Calculated properties

## Ca2Rh3Ni (space group R-3m), Co substituting for Ni, 1 in 4
r²SCAN results
DOS within ~0.4 eV of EF: 0.761 states/eV per atom
spin polarisation near the Fermi level: -24.16 %
net spin magnetic moment per cell: 5.208 μB
largest on-site spin moment: 1.970 μB

## RhIrW₂, (110) surface slab, ~8 Å thick, outermost Rh replaced by Cu
PBEsol results
DOS within ~0.2 eV of EF: 0.839 states/eV per atom

## Pt₂Ir, (101̄0) surface slab, slab thickness ca. 12 Å, Miller indices {211} in the underlying cubic lattice, Ni substitution at the outermost Pt positions
PBEsol results
average nearest-neighbor distance: 2.608 Å
thickness t measured between outermost atomic centres: 10.49 Å
shortest interatomic distance between a substituted site and the remainder of the film: 2.505 Å

## YLuO₄(010) surface (space group Cm), 9.1 Å thin film
LDA results
remark: doubtful: it includes the strain energy of another functional's geometry
surface energy σ: 1.62 J/m^2

## MoRhP (space group Pnma), (010) surface, 7.8 Å film
r²SCAN results
surface energy σ: 2.55 J/m^2

## SnHf₂Pb₃O₉ (space group P3m1), neutral Hf-site vacancy (site 2 of 2), 30-atom supercell, referenced to the pure elements
PBEsol results
formation energy: 16.03 eV

## VAgK₂Se₄(100) surface (space group Fddd), 5.9 Å thin film
HSE06 results
CBM depth below vacuum: 3.21 eV

## Cu₅Pt₄Ni₂W (space group Cm)
PBEsol results
ΔEf: -0.14 eV/atom

## Hf2CSe (space group R3m), Sn substituting for Hf (site 1 of 2), 1 in 14
r²SCAN results
substitution energy E_sub: 5.26 eV

## Fr₃As (space group P6₃/mmc)
v2-sregTM results
calculated VBM–CBM gap: 0.00 eV

## Ni₈Co₄Mn(100) surface (space group C2/m), 11.7 Å thin film
HSE06 results
calculated VBM–CBM gap: 0.00 eV

## Pt₃Fe (space group P4/mmm)
PBEsol+DMFT results
largest screened d-shell local moment in the paramagnetic phase: 2.912 μB
highest instantaneous on-site magnetic moment of the d electrons: 3.051 μB

## Hf₂As(101̄0) surface (space group P6̄2m), 18.7 Å thin film
PET-OMAD-S (machine-learned potential) results
surface energy σ: 1.52 J/m^2

## SiGe (space group P3m1), neutral Si-site vacancy, periodic cell with 36 atoms
r²SCAN results
calculated highest occupied to lowest unoccupied eigenvalue gap: 0.000 eV

## GaAgPdPt (space group P4mm)
mBEEF results
DOS within ~0.4 eV of EF: 0.254 states/eV per atom

## NiGe2 (space group Fm-3m), neutral Ge-on-Ni antisite, 24-atom cell
r²SCAN results
average outward movement of the atoms coordinating the defect site: 0.139 Å
displacement d_max of the most displaced host atom: 0.139 Å

## antiperovskite InSc₃N, P substitutional on N, on 1 of 8 sublattice sites
r²SCAN results
DOS within ~0.4 eV of EF: 0.471 states/eV per atom

## Ga₆PdPtBa₂ (space group R3̄m), neutral Pt-site vacancy, periodic cell with 40 atoms
r²SCAN results
average outward movement of the atoms coordinating the defect site: -0.140 Å
displacement d_max of the most displaced host atom: 0.178 Å

## TaKO₃ (space group Pm3̄m), Ag substitutional on Ta, dopant: Ag, 25%
r²SCAN results
remark: doubtful: the moment doesn't fit the electron count, so bands are partly filled on this k-mesh
net spin magnetic moment per cell: 1.062 μB
largest on-site spin moment: 0.166 μB

## Ir₂TaScCa, (100) surface slab, ~9 Å thick, outermost Ir replaced by Rh
r²SCAN results
DOS within ~0.2 eV of EF: 0.651 states/eV per atom
spin polarisation near the Fermi level: 6.29 %
largest on-site spin moment: 0.389 μB

## In₄CuAg (space group Fmmm), Li substitutional on Cu, on 1 of 4 sublattice sites
r²SCAN results
DOS within ~0.4 eV of EF: 0.346 states/eV per atom

## AlHf₂N(112̄0) surface (space group R3̄m), 9.5 Å thin film
r²SCAN results
average nearest-neighbor distance: 2.348 Å
separation of the film's two opposite outermost atomic planes: 7.911 Å
shortest nearest-neighbor distance: 2.096 Å

## LiNbO3-type TaLiO₃, Be substitutional on Li, on 1 of 8 sublattice sites
HSE06 results
remark: doubtful: the k-mesh, or the interpolation on it, may be too coarse
calculated maximum bandgap in the neighbourhood of the Fermi energy: 4.746 eV
net spin magnetic moment per cell: 1 μB
largest on-site spin moment: 0.159 μB
experimental value: undoped TaLiO3 (R3c): band gap = 4.6 eV

## Hf4GaAlN2 (space group P-6m2)
PBEsol results
DOS within ~0.4 eV of EF: 0.321 states/eV per atom

## GaAgP₂S₆ (space group C2), freestanding sheet, 2-layer slab
r2SCAN+D3(BJ) results
cleavage energy: 0.31 J/m^2

## Sn₃GaSc₂(001) surface (space group I4₁/amd), 7.5 Å thin film
HISS results
remark: doubtful: it includes the strain energy of another functional's geometry
surface energy σ: 1.07 J/m^2

## Cu₂SrAsSb(100) surface (space group P4/nmm), 4.4 Å thin film
PBEsol results
DOS within ~0.2 eV of EF: 0.464 states/eV per atom

## Rh₈Ru, (100) surface slab, slab thickness ca. 8 Å, Miller indices {110} in the underlying cubic lattice, Ni substitution at the outermost Rh positions
HSE06 results
remark: doubtful
work function: 4.37 eV

## KCNSe(010) surface (space group P2₁/c), 3.7 Å thin film
LDA results
valence band maximum below the vacuum level: 5.45 eV

## Sn₂InAg(110) surface (space group P4/mmm), 7.0 Å thin film
r²SCAN results
remark: doubtful
work function: 4.30 eV

## NiTa2F12 (space group P-1), sheet, 1 layer
HSE03 results
net magnetization: 0.13 μ_B/atom

## AuCa₆Sb₂(101̄0) surface (space group P6̄2m), 7.1 Å thin film
HSE06 results
calculated VBM–CBM gap: 0.00 eV